First-principles data

HSE06 hybrid DFT gives C on O's site next to interstitial Cu in alpha-quartz SiO2 (P3221) (in its lowest form at each charge) (remark: the spin is unsure; the supercell may bias an open shell's anisotropy; not checked against measurements) a variation in defect formation energy with Fermi level at the top of the valence band, charge state +1, isotropic volume change of -1.5% of 57 meV, a variation in defect formation energy with Fermi level at the top of the valence band, charge state +1, isotropic volume change of +1.5% of -50 meV, an E$_{form}$(ε$_{biax}$ = -2%) − E$_{form}$(ε$_{biax}$ = 0), (001) plane, q = +1, E$_F$ = E$_V$ of 163 meV, an E$_{form}$(ε$_{biax}$ = +2%) − E$_{form}$(ε$_{biax}$ = 0), (001) plane, q = +1, E$_F$ = E$_V$ of -125 meV, a ΔE$_{form}$ (-1% strain, uniaxial stress ∥ [100], q = +1, E$_F$ at VBM, most stable orientation) of 20 meV and a ΔE$_{form}$ (+1% strain, uniaxial stress ∥ [100], q = +1, E$_F$ at VBM, most stable orientation) of -47 meV.

HSE06 hybrid DFT predicts that La on Hf's site next to Mg on Hf's site in HfO2 (Pca21) (in its lowest form at each charge) (remark: not checked against measurements) has a variation in defect formation energy with Fermi level at the top of the valence band, charge state -1, isotropic volume change of -1.5% of 249 meV, a variation in defect formation energy with Fermi level at the top of the valence band, charge state -1, isotropic volume change of +1.5% of -249 meV, an E$_{form}$(ε$_{biax}$ = -2%) − E$_{form}$(ε$_{biax}$ = 0), (001) plane, q = -1, E$_F$ = E$_V$ of 270 meV, an E$_{form}$(ε$_{biax}$ = +2%) − E$_{form}$(ε$_{biax}$ = 0), (001) plane, q = -1, E$_F$ = E$_V$ of -345 meV, a strain-induced shift in formation energy for charge state q = -1 with E$_F$ at the valence band maximum, uniaxial stress along [100], ε = -1% of 44 meV and a strain-induced shift in formation energy for charge state q = -1 with E$_F$ at the valence band maximum, uniaxial stress along [100], ε = +1% of -49 meV.

GGA-PBEsol predicts that P$_{\mathrm{Au}}$ in Au (remark: this method missed its lab check) has a ΔE$_f$ at a hydrostatic volume change ΔV/V$_0$ = -1.5% of -2 meV, a ΔE$_f$ at a hydrostatic volume change ΔV/V$_0$ = +1.5% of -6 meV, an E$_f$(ε) − E$_f$(0) for biaxial strain ε = +2% in the (111) plane, most favorable orientation of -50 meV, a ΔE$_{form}$ (-1% strain, uniaxial stress ∥ [100], most stable orientation) of -4 meV and a ΔE$_{form}$ (+1% strain, uniaxial stress ∥ [100], most stable orientation) of -7 meV.

HSE06 hybrid DFT gives Hf on Ge's site next to N on O's site in α-quartz GeO2 (P3121) (in its lowest form at each charge) (remark: the pair may not be bound; not checked against measurements) a variation in defect formation energy with Fermi level at the top of the valence band, charge state -1, isotropic volume change of -1.5% of 76 meV, a variation in defect formation energy with Fermi level at the top of the valence band, charge state -1, isotropic volume change of +1.5% of -79 meV, an E$_{form}$(ε$_{biax}$ = -2%) − E$_{form}$(ε$_{biax}$ = 0), (001) plane, q = -1, E$_F$ = E$_V$ of 130 meV, an E$_{form}$(ε$_{biax}$ = +2%) − E$_{form}$(ε$_{biax}$ = 0), (001) plane, q = -1, E$_F$ = E$_V$ of -175 meV, a ΔE$_{form}$ (-1% strain, uniaxial stress ∥ [100], q = -1, E$_F$ at VBM, most stable orientation) of -9 meV and a ΔE$_{form}$ (+1% strain, uniaxial stress ∥ [100], q = -1, E$_F$ at VBM, most stable orientation) of -62 meV.